Calculations on Ag3Sn2Si3P6 (I-43m) (temperature: 900, bands: hse06, carriers: holes, doping: 19) with strained cells' levels (r²SCAN, without spin-orbit coupling) yield a holes' deformation potential of 3.6 eV.
Calculations on Cu5AgO3 (No. 164) (temperature: 600, bands: hse06, carriers: holes, doping: 19) with strained cells' levels (r²SCAN, without spin-orbit coupling) yield a holes' deformation potential of 3.3 eV.
With strained cells' levels (r²SCAN, without spin-orbit coupling), we obtain for TlRh5S8 (C2/m) (temperature: 600, bands: hse06, carriers: holes, doping: 19) a holes' deformation potential of 1.5 eV.
With strained cells' levels (r²SCAN, without spin-orbit coupling), we obtain for AuCu3O2 (No. 166) (temperature: 600, bands: hse06, carriers: holes, doping: 19) a holes' deformation potential of 3.7 eV.
With strained cells' levels (r²SCAN, without spin-orbit coupling), we obtain for Te8S (C2) (temperature: 300, bands: hse06, carriers: holes, doping: 19) a holes' deformation potential of 2.7 eV.
With strained cells' levels (r²SCAN, without spin-orbit coupling), we obtain for La2CaTe4 (No. 122) a holes' deformation potential of 2.0 eV.
With strained cells' levels (r²SCAN, without spin-orbit coupling), we obtain for In3TlS3 (No. 58) (temperature: 600, bands: hse06, carriers: holes, doping: 19) a holes' deformation potential of 1.5 eV.
Calculations on ZnCd2HgMg4Sb16 (No. 23) (temperature: 600, bands: hse06, carriers: holes, doping: 19) with strained cells' levels (r²SCAN, without spin-orbit coupling) yield a holes' deformation potential of 1.5 eV.
Calculations on Sn5TeS4 (Cc) (temperature: 600, bands: hse06, carriers: holes, doping: 19) with strained cells' levels (r²SCAN, without spin-orbit coupling) yield a holes' deformation potential of 1.9 eV.
With strained cells' levels (r²SCAN, without spin-orbit coupling), we obtain for BiNaTeSe (No. 166) a holes' deformation potential of 1.5 eV.
Calculations on Ga5InN6 (No. 26) (temperature: 300, bands: hse06, carriers: holes, doping: 19) with strained cells' levels (r²SCAN, without spin-orbit coupling) yield a holes' deformation potential of 2.1 eV.
Calculations on In2CuNaTe4 (No. 82) (temperature: 600, bands: hse06, carriers: holes, doping: 19) with strained cells' levels (r²SCAN, without spin-orbit coupling) yield a holes' deformation potential of 1.0 eV.
Calculations on Sb2Te2S (R3m) (temperature: 300, bands: hse06, carriers: holes, doping: 19) with strained cells' levels (r²SCAN, without spin-orbit coupling) yield a holes' deformation potential of 3.9 eV.
With strained cells' levels (r²SCAN, without spin-orbit coupling), we obtain for ordered Cd0.5Zn0.5As2 (No. 22) (temperature: 900, bands: hse06, carriers: holes, doping: 19) a holes' deformation potential of 0.7 eV.
Calculations on CdAg2SiTe4 (No. 121) (temperature: 300, bands: hse06, carriers: holes, doping: 19) with strained cells' levels (r²SCAN, without spin-orbit coupling) yield a holes' deformation potential of 2.5 eV.
Calculations on Ce2BaRaAs4 (No. 74) (temperature: 600, bands: hse06, carriers: holes, doping: 19) with strained cells' levels (r²SCAN, without spin-orbit coupling) yield a holes' deformation potential of 1.5 eV.
With strained cells' levels (r²SCAN, without spin-orbit coupling), we obtain for rock salt indium mononitride (No. 225) a holes' deformation potential of 1.6 eV.
Calculations on BiAgTeSe (No. 160) (temperature: 300, bands: hse06, carriers: holes, doping: 19) with strained cells' levels (r²SCAN, without spin-orbit coupling) yield a holes' deformation potential of 3.7 eV.
Calculations on digallium pentatelluride (Ga2Te5) (No. 36) with strained cells' levels (r²SCAN, without spin-orbit coupling) yield a holes' deformation potential of 1.9 eV.
Calculations on BiBa4NSe (No. 107) (temperature: 600, bands: hse06, carriers: holes, doping: 19) with strained cells' levels (r²SCAN, without spin-orbit coupling) yield a holes' deformation potential of 1.3 eV.